First-principles data

Task: estimate the r2SCAN result for NpZrB4 (space group P6/mmm).
Answer: density ρ 9.38 g/cm³, energy relative to the most stable decomposition products 6 meV/atom, cohesion energy 6.60 eV per atom and D(EF) 0.41 per eV per atom

Task: estimate the r2SCAN result for Nb2Co3Si (space group P63/mmc).
Answer: density ρ 8.60 g/cm³, energy relative to the most stable decomposition products 33 meV/atom, cohesion energy 5.64 eV per atom and D(EF) 1.01 per eV per atom

Q: What does r2SCAN give for HfTa2W2C5 (space group P63/mmc)?
A: The density ρ is 14.48 g/cm³, the energy relative to the most stable decomposition products is 139 meV/atom, the cohesion energy is 8.07 eV per atom and the D(EF) is 0.26 per eV per atom.

Task: estimate the r²SCAN+U result for FeTiO3 (space group P1).
Answer: density ρ 4.76 g/cm³ and energy relative to the most stable decomposition products 61 meV/atom
Experimentally, FeTiO3 (ilmenite, R-3) has a density of 4.7 g/cm³ (from specific gravity).